Calculations on the gas-phase reaction SiCl(NH$_{2}$)$_{3}$ + NH$_{3}$ → Si(NH$_{2}$)$_{4}$ + HCl with r2SCAN-D4//ωB97X-D3(BJ) (remark: the same calculation in ωB97M-V missed its lab check on activation energies) yield a H(TS) − ΣH(isolated starting reactants) at 298 K for step 2 of 2 on the singlet path of -12.6 kJ/mol. With ωB97M-V//ωB97X-D3(BJ), we obtain for the oxidative addition NiCl$_{2}$(g) + SiHCl$_{3}$(g) → NiH(SiCl$_{3}$)Cl$_{2}$(g) (remark: this method missed its lab check on activation energies; the saddle lies below the product; part of the path wasn't followed, so the barrier may be higher; a far lower saddle may exist) a H(TS) − H(reactants) at 298 K, triplet path, reactants at infinite separation of 231.3 kJ/mol.